Calculated properties

ordered Hf0.5Zr0.5O2(100) [#59], 3.5 Å thick
functional: HSE06@PBE
ionization potential: 7.15 eV